vdW-DF3-opt1 run on CsNaZnS2, thin film exposing the (001) face, ~8 Å thick, indexed on the ordered crystal's axes, outermost S replaced by Te finished: ionization energy = 4.90 eV